Simulation summary

At the RPBE//rev-vdW-DF2 level, the reaction Hf(NH2)(Cp)* → Hf(Cp)* + NH2* on Hf/N-terminated HfN(100) shows an activation barrier from the adsorbed reactant of 1.44 eV.
According to LC-ωPBE-D3(BJ)/SMD//B3LYP-D4, the aqueous cleavage of the Ta-N bond of TaO(OH)2-NHTaO(OH)2 (a cluster model of the oxidised surface of a nitride of Ta) by acid hydrolysis with H3O⁺ (3 further explicit waters, etchant at 1 mol/L, hydrolysis) (remark: this method missed its lab check; includes the metal's uptake of water; the metal may hold too few waters; forms with a further bridge, which can be much lower, were left out) has a Gibbs energy of the reactant complex relative to the separated reactants (25 °C) of -140.4 kJ/mol, a Gibbs energy of the transition state relative to the separated reactants (Ta-N breaks, 25 °C) of -85.1 kJ/mol and a Gibbs energy of the product complex relative to the separated reactants (25 °C) of -181.5 kJ/mol.
At the harmonic transition-state theory on RPBE//rev-vdW-DF2 level, the elementary step cyclo[C(CHCH3)CHCHCHCH]* → cyclo[C(CHCH2)CHCHCHCH]* + H* on NiSi(010) with mixed Ni/Si termination (lattice setting b < a < c) shows a log10 of the forward rate constant in s⁻¹ (200 °C) of -2.9, a log10 of the forward rate constant in s⁻¹ (300 °C) of -0.2, a log10 of the forward rate constant in s⁻¹ (400 °C) of 1.7, a log10 of the backward rate constant in s⁻¹ (300 °C, per site at unit coverages) of 0.4 and a log10 of the reaction probability per collision from the gas (300 °C) of -7.2.
At the r2SCAN on r2SCAN+rVV10 geometries level, a C atom (in C3H8N; bonded to 3 H and N) of reacted Hf(NEtMe)4 (split into C9H24HfN3 (on Al and N) and C3H8N (on Al)) on bare AlN(10-10) surface (coverage 0.59 per nm²) (remark: other products may be lower) shows a Bader charge of C (ground state) of 0.33 e, a Bader charge of C (with the core hole, counting its charge) of -0.78 e and an adsorbate's gain of Bader electrons with the core hole (which overstates the charge transfer) of 0.16.
According to optB88-vdW on rev-vdW-DF2 geometries, an ordered monolayer of the thiol C4H10S (R-SH → RS* + H*, R = butyl, H* on a surface anion) on bare MgO(100) surface (3.25 molecules per nm², 2 per cell) (remark: not checked against measurements; protons moved, so the layer isn't quite the equation's product) has a reaction energy per molecule (from the uncoated surface and the gas, negative if favourable) of -0.97 eV.
According to HISS, Pb on Zr's site in monoclinic ZrO2 (P21/c) (net spin 1 μB at charge +1 and 0 μB at charge 0) (remark: such values missed their lab check) has an effective phonon energy (charge +1, along the +1/0 configuration coordinate) of 33 meV, a relaxation energy (charge 0, from the geometry of charge +1) of 1.41 eV, a Huang Rhys factor (charge 0, from the geometry of charge +1) of 35, an effective phonon energy (charge 0, along the +1/0 configuration coordinate) of 36 meV and an emission width at 0 K (electron capture at charge +1) of 0.58 eV.
At the r2SCAN+rVV10 level, the band of the symmetric C-H stretch of CH2 bonded to two C (mixed with the symmetric C-H stretch of CH3 bonded to C; one mode per cell) at the reacting site after the step O-H* + Si(nPr)Cl3 → O-Si(nPr)Cl2* + HCl on hydroxylated m-HfO2(-111) surface (OH coverage: 2.3 nm⁻² terminal, 2.3 nm⁻² bridging) (1.3 nm² cell) (remark: the product may have lower forms) shows a mean length of the stretching bonds of 1.096 Å, a Cartesian force constant between the bond's two atoms (along the bond) of 28.8 eV/Å² and a share of the named motion in the band of 67 %.
According to transition-state theory with Eckart tunneling on ωB97M-V//ωB97X-D3(BJ), the gas-phase addition MoO2Cl2 + SiH3N(CH3)2 → MoO(N(CH3)2)(SiH3O)Cl2 (remark: not checked against measurements; may be far slower at low pressure) has a log10 of the rate constant in cm³ molecule⁻¹ s⁻¹ (100 °C, high-pressure limit) of -19.0, a log10 of the rate constant in cm³ molecule⁻¹ s⁻¹ (200 °C, high-pressure limit) of -18.5, a log10 of the rate constant in cm³ molecule⁻¹ s⁻¹ (300 °C, high-pressure limit) of -18.1 and a log10 of the rate constant in cm³ molecule⁻¹ s⁻¹ (400 °C, high-pressure limit) of -17.8.
At the r2SCAN on HSE06 geometries level, the F–Hf complex (F_O–Hf_Al) in alpha-aluminum oxide (R-3c) (charge +1, spin 1/2, about C1 symmetry, nucleus: O with 4 Al at 1.88 to 2.04 Å, 3.03 Å from the atom with the most spin) shows a quadrupole coupling eQVzz/h of ¹⁷O of 2.33 MHz and a net spin on the atom (in its Voronoi cell) of 0.027 electrons.
At the DD-r2SCAN level, the vacancy–F complex (V_In–F_i) in bixbyite indium(III) oxide (Ia-3) (on the In site with 6 O neighbours at a mean 2.19 Å, net spin 1 μB at charge -1 and 0 μB at charge -2) (remark: one charge is never the lowest (negative U); the same atoms are lower as another defect; a lower electronic state was found; it has rearranged away from the named sites; such values missed their lab check) shows a relaxation energy (charge -2, from the geometry of charge -1) of 3.12 eV.
At the rev-vdW-DF2//r2SCAN+rVV10 level, SiH2Cl2 adsorbed on GaN(0001) with 3/4 ML Cl (three Cl per four top Ga atoms) (coverage 0.95 per nm², intact) (remark: not checked against measurements; the slab has an unscreened polarization field) shows an adsorption energy (negative if bound) of -0.27 eV.
At the HSE06-D3(BJ)//r2SCAN+rVV10 with a CCSD(T) cluster correction level, the reaction Si-H* + SiH2(NMe2)2 → Si-SiH2(NMe2)* + HNMe2 (ligand exchange on a hydrogen-ended surface) on 2×1-reconstructed Si(100) surface with each dimer atom capped by a single hydrogen atom (1.18 nm² cell) (remark: not checked against measurements; includes a rearrangement after desorption; the by-product is still bonded) shows a desorption energy of the gaseous product of -0.23 eV.
At the r2SCAN+rVV10 level, the band of the in-plane vibration of H bonded to three Rh (the higher in wavenumber of 2 such; one mode per cell) at the reacting site before the step Cl* + H* → HCl (earlier: HCl dissociates at a bond to H) on bare Rh(111) surface (1.0 nm² cell) (remark: not checked against measurements) shows an infrared intensity (per cell, field normal to the surface) of 0.0 km/mol.
At the r2SCAN molecular dynamics level, the recoil ejection of N from the surface of pristine Cu(110) after an uptake of 2.8 N atoms nm⁻² (kick along the outward normal to the N atom, which has 4 N-Cu bonds to the surface and lies 0.02 Å below the highest atom, 0.72 nm² cell at 0 K, one trajectory after a recoil of 5.247 eV) shows a magnetic moment within the N's atomic spheres (at 110.26 fs) of 1.90 μB.
At the PBE0-D3(BJ)//ωB97X-D3(BJ) level, the gas-phase dissociative ionization e⁻ + GaH2(NMe2) → GaH2 + NMe2⁺ (rearranged) + 2 e⁻ (remark: not checked against measurements) shows a thermochemical threshold energy at 0 K of 9.18 eV.
According to ωB97M-V//r2SCAN+rVV10, the reaction Ga(C2H5)3(g) → Ga(C2H5)2* + C2H5* (dissociative adsorption; Ga(C2H5)2 goes to the P atom and C2H5 to the In atom) at two top atoms that face each other across a trough (bare In and bare P) on InP(110) clean surface (1.47 nm² cell) (remark: r2SCAN+rVV10 missed its lab check on barriers) has an activation barrier (from the adsorbed state) of 0.13 eV, a transition-state energy (relative to the separated reactants) of -1.39 eV, a reverse barrier of 0.09 eV and an overall barrier (largest rise from any state to a later one) of 0.13 eV.
According to HISS, the Si–vacancy complex (Si_As–V_As) in cubic gallium arsenide (net spin 0 μB at charge +2 and 1 μB at charge +1) (remark: one charge is never the lowest (negative U); such values missed their lab check) has an emission width at 0 K (electron capture at charge +2) of 0.11 eV.
According to r2SCAN with half a core hole, an O atom (neighbours Zn at 2.01 Å (which has 4 O), In at 2.09 Å (4 O), In at 2.24 Å (5 O), In at 2.28 Å (6 O); 2.61 Å from the defect) at an O vacancy (charge 0; the missing O was bonded to 3 In and 1 Zn; nearest metals Zn at 1.6 Å, In at 2.1 Å, In at 2.3 Å, In at 2.8 Å and In at 2.9 Å) in amorphous mixed oxide of indium, gallium and zinc in the atomic proportions 5:1:6 (1 eV broadening, energy scale calibrated to ZnO's measured peak) (remark: not checked against measurements; a learned potential made the glass) has a peak cross-section of the O K-edge absorption (1st of 4 peaks) of 1.20 Mb, a peak cross-section of the O K-edge absorption (2nd of 4 peaks) of 0.56 Mb, a peak cross-section of the O K-edge absorption (3rd of 4 peaks) of 0.51 Mb and a peak cross-section of the O K-edge absorption (4th of 4 peaks) of 0.45 Mb.
According to r²SCAN, V_P near the interface of Al2O3 with the In-terminated (001) face of InP (2.0 Å into the InP from interface 1, the upper cation-terminated (001) face of InP against Al2O3, at a site bonded to 4 In) (remark: one site in one model; shallow levels aren't counted; includes a wider rearrangement of the stack; a charge may be bound only by the small cell) has a stable charge with the Fermi level at the VBM of InP of 1 e and a stable charge with the Fermi level at the CBM of InP of -1 e.
According to LAK on r2SCAN geometries, a Ga atom (bonded to 4 O; 2.80 Å from the defect) at interstitial H (charge +1; as a hydroxyl; nearest metals Zn at 2.4 Å, Ga at 2.7 Å, Zn at 2.8 Å, Ga at 2.8 Å and Zn at 2.9 Å) in amorphous InGaZnO4 of low density (5.53 g/cm³) (remark: such values missed their lab check; a learned potential made the glass; the sign means little, as η is near 1) has a quadrupole coupling C_Q of ⁷¹Ga of 15.3 MHz.
According to GGA-PBEsol, the band of the antisymmetric C-H stretch of CH3 bonded to Mo and Si (2 modes per cell) at the reacting site after the step SiHMe3 → SiMe3* + H* on bare Mo(110) surface (1.1 nm² cell) (remark: not checked against measurements; the product may have lower forms) has an infrared intensity (per cell, field normal to the surface) of 0.0 km/mol.
According to r2SCAN-D4//ωB97X-D3(BJ), the reactant complex of the gas-phase protolysis Cu(acac)2 + CH3CH(CH3)OH → Cu(CH3CH(CH3)O)(acac) + Hacac (doublet; Hacac: acetylacetone (enol), acac: acetylacetonate) (remark: not checked against measurements) has an enthalpy at 298 K relative to the separated reactants of -36.8 kJ/mol.
According to ωB97M-V//ωB97X-D3(BJ), gaseous Co(OC6H5)Cp (remark: a ground state's spin is unsure) has an energy of the doublet relative to the quartet of 32.2 kJ/mol.
At the RPBE on rescaled r2SCAN geometries level, one C atom captured by the Mo monovacancy in MoP (molybdenum phosphide) (P-6m2) (C next to 3 P and 1 Mo) (remark: not checked against measurements) shows a binding energy of interstitial C to the vacancy (positive if they attract, without zero-point energy) of 1.59 eV and a binding energy of interstitial C to the vacancy (positive if they attract, with zero-point energy from r2SCAN) of 1.55 eV.